According to ωB97M-V/C-PCM//B3LYP-D4, F⁻-mediated splitting of Si(GeH3)2F-GeH3 (SiGe model cluster) at its Si–Ge bond under aqueous conditions (3 added explicit waters, c(etchant) = 1 mol/L, along the associative path) (remark: this method missed its lab check) has a Gibbs energy of the reactant complex relative to the separated reactants (25 °C) of 31.2 kJ/mol, a Gibbs energy of the first intermediate relative to the separated reactants (adduct, 25 °C) of 1.6 kJ/mol, a Gibbs energy of the second transition state relative to the separated reactants (Si-Ge breaks, 25 °C) of 32.0 kJ/mol, a Gibbs energy of the second intermediate relative to the separated reactants (with the bond broken and a new group on the center, 25 °C) of 26.7 kJ/mol, a Gibbs energy of the third intermediate relative to the separated reactants (with the bond broken and a new group on the center, 25 °C) of 33.2 kJ/mol and a Gibbs energy of the fourth transition state relative to the separated reactants (H transfer, 25 °C) of 39.5 kJ/mol.
According to r2SCAN-D4/SMD//B3LYP-D4, aqueous-phase scission of the yttrium–oxygen bond in YCl2(H2O)-OY(OH)2(H2O) (a molecular model for Y2O3) by H2O2 (whose oxygen–oxygen bond stays intact) (plus 3 explicit H2O, etchant conc. 1 M, route beginning with attachment of the incoming group to the metal) (remark: this method missed its lab check; includes the metal's uptake of water; the metal may hold too few waters; forms with a further bridge, which can be much lower, were left out) has a Gibbs energy of the reactant complex relative to the separated reactants (25 °C) of -89.6 kJ/mol, a Gibbs energy of the first transition state relative to the separated reactants (Y-O forms, 25 °C) of -59.2 kJ/mol, a Gibbs energy of the first intermediate relative to the separated reactants (with the bond whole and a new group other than water on the metal, 25 °C) of -89.4 kJ/mol, a Gibbs energy of the second intermediate relative to the separated reactants (with the bond whole and a new group other than water on the metal, 25 °C) of -101.7 kJ/mol, a Gibbs energy of the third transition state relative to the separated reactants (2 H transfers, 25 °C) of -77.8 kJ/mol and a Gibbs energy of the third intermediate relative to the separated reactants (with the bond whole and a new group other than water on the metal, 25 °C) of -73.4 kJ/mol.
At the LC-ωPBE-D3(BJ)/SMD//B3LYP-D4 level, Sn–O bond scission in aqueous Sn(OH)3-OSn(OH)3, a molecular model of SnO2, by H2O with the aid of NH3 (3 extra explicit H2O, [etchant] = 1 M, hydrolysis pathway) (remark: this method missed its lab check; includes the metal's uptake of water; the metal may hold too few waters; forms with a further bridge, which can be much lower, were left out) shows a Gibbs energy of the reactant complex relative to the separated reactants (25 °C) of -97.7 kJ/mol, a Gibbs energy of the transition state relative to the separated reactants (Sn-O breaks, 25 °C) of -56.4 kJ/mol and a Gibbs energy of the product complex relative to the separated reactants (25 °C) of -60.0 kJ/mol.
According to DLPNO-CCSD(T)/CBS//B3LYP-D4 plus ωB97M-V/SMD solvation, the SiF3-N(SiH3)2 + H2O reaction in aqueous solution (Si–N cleavage, silicon nitride cluster model) (3 additional explicit water molecules, pure water, associative mechanism) (remark: this method missed its lab check) has a Gibbs energy of the reactant complex relative to the separated reactants (25 °C) of 29.5 kJ/mol, a Gibbs energy of the first intermediate relative to the separated reactants (adduct, 25 °C) of 20.3 kJ/mol, a Gibbs energy of the second transition state relative to the separated reactants (H transfer, 25 °C) of 45.9 kJ/mol, a Gibbs energy of the second intermediate relative to the separated reactants (adduct, 25 °C) of 7.9 kJ/mol, a Gibbs energy of the third transition state relative to the separated reactants (Si-N breaks, 25 °C) of 18.6 kJ/mol and a Gibbs energy of the product complex relative to the separated reactants (25 °C) of -13.9 kJ/mol.
At the r2SCAN-D4/SMD//B3LYP-D4 level, rupture of the silicon–carbon bond of the low-k organosilicate model compound Si(OH)2F-CH3 by the OH⁻ anion in an aqueous medium (3 added explicit waters, c(etchant) = 1 mol/L, along the associative path) (remark: this method missed its lab check) shows a Gibbs energy of the reactant complex relative to the separated reactants (25 °C) of -19.5 kJ/mol, a Gibbs energy of the first transition state relative to the separated reactants (Si-O forms and H transfer, 25 °C) of 32.5 kJ/mol, a Gibbs energy of the intermediate relative to the separated reactants (adduct, 25 °C) of 4.3 kJ/mol, a Gibbs energy of the second transition state relative to the separated reactants (Si-C breaks and 2 H transfers, 25 °C) of 113.6 kJ/mol and a Gibbs energy of the product complex relative to the separated reactants (25 °C) of -111.7 kJ/mol.
According to LC-ωPBE-D3(BJ)/SMD//B3LYP-D4, the attack by the O atom of aqueous NH2OH on Ta2O5 (modeled by the TaO(OH)2-OTaO(OH)2 cluster) with rupture of the Ta–O bond (plus 3 explicit H2O, etchant conc. 1 M, route beginning with attachment of the incoming group to the metal) (remark: this method missed its lab check; includes the metal's uptake of water; the metal may hold too few waters; forms with a further bridge, which can be much lower, were left out) has a Gibbs energy of the reactant complex relative to the separated reactants (25 °C) of -59.7 kJ/mol, a Gibbs energy of the first transition state relative to the separated reactants (Ta-O forms and H transfer, 25 °C) of -45.3 kJ/mol, a Gibbs energy of the first intermediate relative to the separated reactants (with the bond whole and a new group other than water on the metal, 25 °C) of -85.6 kJ/mol, a Gibbs energy of the second transition state relative to the separated reactants (H transfer, 25 °C) of -64.6 kJ/mol, a Gibbs energy of the second intermediate relative to the separated reactants (with the bond whole and a new group other than water on the metal, 25 °C) of -64.8 kJ/mol and a Gibbs energy of the third transition state relative to the separated reactants (Ta-O breaks, 25 °C) of -31.5 kJ/mol.
At the r2SCAN-D4/SMD//B3LYP-D4 level, water attack facilitated by H2SO4(aq) on the SiN_x model cluster Si(OH)3-NH2 with rupture of the Si–N bond (microsolvated by 3 additional H2O, c(preassociated etchant) = 1 mol/L, associative path) (remark: this method missed its lab check) shows a Gibbs energy of the reactant complex relative to the separated reactants (25 °C) of -26.8 kJ/mol, a Gibbs energy of the first transition state relative to the separated reactants (Si-O forms, 25 °C) of -13.4 kJ/mol, a Gibbs energy of the first intermediate relative to the separated reactants (adduct, 25 °C) of -33.9 kJ/mol, a Gibbs energy of the second transition state relative to the separated reactants (H transfer, 25 °C) of -31.2 kJ/mol, a Gibbs energy of the second intermediate relative to the separated reactants (adduct, 25 °C) of -28.6 kJ/mol and a Gibbs energy of the third transition state relative to the separated reactants (Si-N breaks and H transfer, 25 °C) of -10.8 kJ/mol.
At the LC-ωPBE-D3(BJ)/SMD//B3LYP-D4 level, the aqueous cleavage of the Si-N bond of Si(NH2)3-NH2 (a cluster model of silicon nitride) by F⁻ with NH4⁺ (3 further explicit waters, etchant at 1 mol/L, its parts already together, associative path) (remark: this method missed its lab check) shows a Gibbs energy of the reactant complex relative to the separated reactants (25 °C) of 17.3 kJ/mol, a Gibbs energy of the first transition state relative to the separated reactants (Si-F forms, 25 °C) of 41.2 kJ/mol, a Gibbs energy of the first intermediate relative to the separated reactants (adduct, 25 °C) of -11.4 kJ/mol, a Gibbs energy of the second intermediate relative to the separated reactants (adduct, 25 °C) of -10.3 kJ/mol, a Gibbs energy of the second transition state relative to the separated reactants (Si-N breaks, 25 °C) of 8.7 kJ/mol and a Gibbs energy of the product complex relative to the separated reactants (25 °C) of -47.7 kJ/mol.
According to ωB97M-V/C-PCM//B3LYP-D4, hydrolysis of the Ti–O bond in the TiO2 cluster model Ti(OH)3-OTi(OH)3 by H2O in aqueous solution (+3 explicit H2O, pure H2O, hydrolysis) (remark: this method missed its lab check; includes the metal's uptake of water; the metal may hold too few waters; forms with a further bridge, which can be much lower, were left out) has a Gibbs energy of the reactant complex relative to the separated reactants (25 °C) of 3.8 kJ/mol, a Gibbs energy of the transition state relative to the separated reactants (Ti-O breaks, 25 °C) of 38.3 kJ/mol and a Gibbs energy of the product complex relative to the separated reactants (25 °C) of 40.0 kJ/mol.
At the r2SCAN-D4/SMD//B3LYP-D4 level, the aqueous cleavage of the Si-O bond of Si(OSi(OH)3)(OH)2-OSi(OH)3 (a cluster model of SiO2) by HF2⁻ (3 added explicit waters, c(etchant) = 1 mol/L, along the associative path) (remark: this method missed its lab check) shows a Gibbs energy of the reactant complex relative to the separated reactants (25 °C) of -24.4 kJ/mol, a Gibbs energy of the first transition state relative to the separated reactants (Si-F forms and H transfer, 25 °C) of 17.4 kJ/mol, a Gibbs energy of the first intermediate relative to the separated reactants (adduct, 25 °C) of 5.3 kJ/mol, a Gibbs energy of the second intermediate relative to the separated reactants (adduct, 25 °C) of 11.3 kJ/mol, a Gibbs energy of the third transition state relative to the separated reactants (Si-O breaks, 25 °C) of 17.6 kJ/mol and a Gibbs energy of the product complex relative to the separated reactants (25 °C) of -24.2 kJ/mol.
At the LC-ωPBE-D3(BJ)/SMD//B3LYP-D4 level, SiGe cluster model Si(GeH3)2(OH)-H undergoing Si-H oxidation by aqueous HO2⁻ (1 M etchant, +3 explicit H2O, multi-step oxidation) (remark: this method missed its lab check) shows a Gibbs energy of the reactant complex relative to the separated reactants (25 °C) of -14.2 kJ/mol, a Gibbs energy of the first transition state relative to the separated reactants (Si-O forms, 25 °C) of 26.0 kJ/mol, a Gibbs energy of the intermediate relative to the separated reactants (adduct, 25 °C) of 11.1 kJ/mol, a Gibbs energy of the second transition state relative to the separated reactants (H-O forms, Si-H breaks, O-O breaks and H transfer, 25 °C) of 80.3 kJ/mol and a Gibbs energy of the product complex relative to the separated reactants (25 °C) of -436.2 kJ/mol.
At the r2SCAN-D4/SMD//B3LYP-D4 level, the aqueous cleavage of the Si-Si bond of SiH2(OH)-SiH2BH3⁻ (a cluster model of boron-doped silicon) by OH⁻ (3 added explicit waters, c(etchant) = 1 mol/L, along the associative path) (remark: this method missed its lab check; continuum solvation is poor at so high a charge) shows a Gibbs energy of the reactant complex relative to the separated reactants (25 °C) of -1.9 kJ/mol, a Gibbs energy of the first transition state relative to the separated reactants (Si-O forms and H transfer, 25 °C) of 45.5 kJ/mol, a Gibbs energy of the first intermediate relative to the separated reactants (adduct, 25 °C) of 38.8 kJ/mol, a Gibbs energy of the second transition state relative to the separated reactants (Si-Si breaks, 25 °C) of 92.0 kJ/mol, a Gibbs energy of the second intermediate relative to the separated reactants (with the bond broken and a new group on the center, 25 °C) of 59.6 kJ/mol and a Gibbs energy of the third transition state relative to the separated reactants (H transfer, 25 °C) of 54.8 kJ/mol.
According to r2SCAN-D4/SMD//B3LYP-D4, H2F3⁻ attack on Si(SiH3)3-H (a cluster representing silicon) with Si–H cleavage in water (3 added explicit waters, c(etchant) = 1 mol/L, along the associative path) (remark: this method missed its lab check) has a Gibbs energy of the reactant complex relative to the separated reactants (25 °C) of 31.6 kJ/mol, a Gibbs energy of the first transition state relative to the separated reactants (Si-F forms and 3 H transfers, 25 °C) of 73.3 kJ/mol, a Gibbs energy of the intermediate relative to the separated reactants (adduct, 25 °C) of 64.9 kJ/mol, a Gibbs energy of the second transition state relative to the separated reactants (Si-H breaks and H transfer, 25 °C) of 70.8 kJ/mol and a Gibbs energy of the product complex relative to the separated reactants (25 °C) of -16.3 kJ/mol.
According to LC-ωPBE-D3(BJ)/SMD//B3LYP-D4, F⁻-mediated splitting of GaF2(H2O)-OGa(OH)2(H2O) (Ga2O3 model cluster) at its Ga–O bond under aqueous conditions (plus 3 explicit H2O, etchant conc. 1 M, route beginning with attachment of the incoming group to the metal) (remark: this method missed its lab check; includes the metal's uptake of water; the metal may hold too few waters; forms with a further bridge, which can be much lower, were left out) has a Gibbs energy of the reactant complex relative to the separated reactants (25 °C) of -3.2 kJ/mol, a Gibbs energy of the first transition state relative to the separated reactants (Ga-F forms, 25 °C) of 19.6 kJ/mol, a Gibbs energy of the intermediate relative to the separated reactants (with the bond whole and a new group other than water on the metal, 25 °C) of -17.0 kJ/mol, a Gibbs energy of the second transition state relative to the separated reactants (Ga-O breaks, 25 °C) of 11.7 kJ/mol and a Gibbs energy of the product complex relative to the separated reactants (25 °C) of -4.5 kJ/mol.
According to ωB97M-V/SMD//B3LYP-D4, the aqueous cleavage of the Hf-N bond of Hf(NH2)3-NHHf(NH2)3 (a cluster model of a nitrogen-rich nitride of Hf) by HF with H3O⁺ (route starting with metal binding of the new group, in 1 M pre-associated etchant with 3 extra explicit solvent waters) (remark: this method missed its lab check; includes the metal's uptake of water; the metal may hold too few waters; forms with a further bridge, which can be much lower, were left out) has a Gibbs energy of the reactant complex relative to the separated reactants (25 °C) of -592.0 kJ/mol, a Gibbs energy of the first transition state relative to the separated reactants (Hf-F forms, 25 °C) of -572.6 kJ/mol, a Gibbs energy of the intermediate relative to the separated reactants (with the bond whole and a new group other than water on the metal, 25 °C) of -659.5 kJ/mol, a Gibbs energy of the second transition state relative to the separated reactants (Hf-N breaks, 25 °C) of -615.5 kJ/mol and a Gibbs energy of the product complex relative to the separated reactants (25 °C) of -639.7 kJ/mol.
At the LC-ωPBE-D3(BJ)/SMD//B3LYP-D4 level, the aqueous cleavage of the Ga-As bond of Ga(OH)2(H2O)-AsH2 (a cluster model of GaAs) by OH⁻ (4 further explicit waters, etchant at 1 mol/L, hydrolysis) (remark: this method missed its lab check; includes the metal's uptake of water; the metal may hold too few waters) shows a Gibbs energy of the reactant complex relative to the separated reactants (25 °C) of -47.0 kJ/mol, a Gibbs energy of the intermediate relative to the separated reactants (with the bond broken and no new group other than water on the metal, 25 °C) of 24.2 kJ/mol, a Gibbs energy of the second transition state relative to the separated reactants (H transfer, 25 °C) of 25.8 kJ/mol and a Gibbs energy of the product complex relative to the separated reactants (25 °C) of -44.8 kJ/mol.